a-SiO2 with an OH site density of 4.1 sites/nm², reaction O-H* + Ru(EtCp)2 → O-Ru(EtCp)* + EtCpH (Ru(EtCp)2 = bis(ethylcyclopentadienyl)ruthenium) at a full inhibitor layer of (tert-butyl)(dimethylamino)dimethylsilane (bound by SiMe2(tBu)(NMe2) + H* → SiC6H15* + C2H7N; 2.1 per nm²), slab cell with a surface area of 1.45 nm² by optB88-vdW//r²SCAN+rVV10 (remark: not checked against measurements; an unconfirmed saddle; one patch of a glass that a learned potential made; the slab has a lower form) => E_TS relative to the separated reactants 1.10 eV, surface reaction barrier starting from the adsorbed state 2.23 eV
clean ruthenium (0001) surface, reaction MoO2(acac)2 → MoO2(acac)* + acac* (MoO2(acac)2 = bis(acetylacetonato)dioxomolybdenum), slab cell with a surface area of 1.57 nm² by optB88-vdW//r²SCAN+rVV10 (remark: r2SCAN+rVV10 missed its lab check on barriers; a higher saddle may lie on the way; an unconfirmed saddle) => E_TS relative to the separated reactants -2.54 eV
a-HfO2 with an OH site density of 6.7 sites/nm², reaction O-H* + HfCl4 → O-HfCl3* + HCl at a full inhibitor layer of octylphosphonic acid (bound by OctPO3H2 + OH* → PC8H17O3* + H* + H2O; 5.0 per nm²), slab cell with a surface area of 1.19 nm² by rev-vdW-DF2//r²SCAN+rVV10 (remark: not checked against measurements; a surface atom is drawn up, over an unknown barrier; from a constrained structure, not a true saddle; one patch of a glass that a learned potential made; the reference layer relaxed to a lower form) => E_TS relative to the separated reactants 5.35 eV, surface reaction barrier starting from the adsorbed state 5.67 eV, inhibitor-induced shift in transition-state energy (inhibited minus uninhibited surface, each at its best site) 6.66 eV
TiN (100), bare, reaction ZrCp(NMe2)3 → Zr(NMe2)3* + C5H5* (ZrCp(NMe2)3 = (cyclopentadienyl)tris(dimethylamido)zirconium), slab cell with a surface area of 1.16 nm² by RPBE//r²SCAN+rVV10 (remark: r2SCAN+rVV10 missed its lab check on barriers; from a constrained structure, not a true saddle) => E_TS relative to the separated reactants 2.18 eV
amorphous Al2O3 with 7.2 × 10¹⁴ F atoms/cm², reaction Mo(PhEt)2 → Mo(PhEt)* + PhEt (Mo(PhEt)2 = bis(ethylbenzene)molybdenum), slab cell with a surface area of 2.22 nm² by rev-vdW-DF2//r²SCAN+rVV10 (remark: r2SCAN+rVV10 missed its lab check on barriers; a higher saddle may lie on the way; a lower path may exist; a structure isn't fully relaxed; one patch of a glass that a learned potential made; the saddle covers only part of the step; the slab has a lower form) => E_TS relative to the separated reactants 1.07 eV
clean tungsten (110) surface, reaction [C4H9S]* + AlCl3 → Cl* + [C4H9S]AlCl2* at a full inhibitor layer of butanethiol (bound by BuSH → C4H9S* + ½ H2; 6.1 per nm²), less one molecule per cell,, slab cell with a surface area of 1.48 nm² by r²SCAN+rVV10 (remark: not checked against measurements; the reference layer relaxed to a lower form; the top may be a constrained point on the way into the layer) => E_TS relative to the separated reactants -0.04 eV
TiC (100), bare, reaction Hf(NMe2)4 → C8H23HfN4* + H* (by C-H scission; Hf(NMe2)4 = tetrakis(dimethylamido)hafnium) at a full inhibitor layer of butanethiol (bound by BuSH → C4H9S* + H*; 2.5 per nm²), slab cell with a surface area of 1.21 nm² by optB88-vdW//r²SCAN+rVV10 (remark: not checked against measurements; an unconfirmed saddle) => E_TS relative to the separated reactants -0.06 eV, surface reaction barrier starting from the adsorbed state 1.14 eV, inhibitor-induced shift in transition-state energy (inhibited minus uninhibited surface, each at its best site) 1.31 eV
clean copper (111) surface, reaction [C2H3O2]* + HfCp(OMe)3 → OMe* + [C2H3O2]Hf(C5H5)(OMe)2* (HfCp(OMe)3 = (cyclopentadienyl)trimethoxohafnium) at a full inhibitor layer of acetic acid (bound by AcOH → C2H3O2* + ½ H2; 6.7 per nm²), slab cell with a surface area of 1.48 nm² by r²SCAN+rVV10 (remark: not checked against measurements; a higher saddle may lie on the way; a surface atom is drawn up, over an unknown barrier; from a constrained structure, not a true saddle) => E_TS relative to the separated reactants 1.89 eV, surface reaction barrier starting from the adsorbed state 2.40 eV
amorphous Si3N4 with 4.3 NH2 and 4.3 NH per nm², reaction [C8H17O3P]H* + HfCl4 → [C8H17O3P]HfCl3* + HCl at a full inhibitor layer of octylphosphonic acid (bound by OctPO3H2 + NH2* → PC8H18O3* + NH3; 4.3 per nm²), 1.16 nm² cell by optB88-vdW//r²SCAN+rVV10 (remark: not checked against measurements; from a constrained structure, not a true saddle; its edge-sharing tetrahedra may be unusually reactive; one patch of a glass that a learned potential made; the slab has a lower form; the top may be a constrained point on the way into the layer) => E_TS relative to the separated reactants 1.19 eV
clean molybdenum (110) surface, reaction [C2H5S]* + Mo(CO)6 → [C2H5S]Mo(CO)5* + CO at a full inhibitor layer of diethyl sulfide (bound by Et2S → C2H5S* + C2H5*; 2.6 per nm²), slab cell with a surface area of 1.54 nm² by r²SCAN+rVV10 (remark: not checked against measurements; from a constrained structure, not a true saddle) => E_TS relative to the separated reactants 0.35 eV, surface reaction barrier starting from the adsorbed state 0.96 eV
clean platinum (111) surface, reaction Hf(NMe2)4 → C8H23HfN4* + H* (by C-H scission; Hf(NMe2)4 = tetrakis(dimethylamido)hafnium) at a full inhibitor layer of acetic acid (bound by AcOH → C2H3O2* + ½ H2; 7.2 per nm²), slab cell with a surface area of 1.67 nm² by rev-vdW-DF2//r²SCAN+rVV10 (remark: not checked against measurements; an inhibitor lifts off the surface, over an unknown barrier; an unconfirmed saddle; includes a rearrangement of the surface; the inhibitors move aside, over an unknown barrier) => E_TS relative to the separated reactants 0.43 eV, surface reaction barrier starting from the adsorbed state 0.89 eV, inhibitor-induced shift in transition-state energy (inhibited minus uninhibited surface, each at its best site) 3.19 eV
wz-CoO(0001) with 5.7 bridging OH nm⁻², as a model of the native oxide on cobalt, reaction O-H* + Ru(tmm)(CO)3 → O-Ru(CO)3(tmm·H)* (Ru(tmm)(CO)3 = tricarbonyl(trimethylenemethane)ruthenium) at a full inhibitor layer of 3-hexyne (bound by hexyne + H* → C6H11*; 2.8 per nm²), slab cell with a surface area of 1.40 nm² by HSE06-D3(BJ)//r²SCAN+rVV10 (remark: not checked against measurements; from a constrained structure, not a true saddle) => E_TS relative to the separated reactants 3.39 eV, surface reaction barrier starting from the adsorbed state 3.76 eV, inhibitor-induced shift in transition-state energy (inhibited minus uninhibited surface, each at its best site) 3.02 eV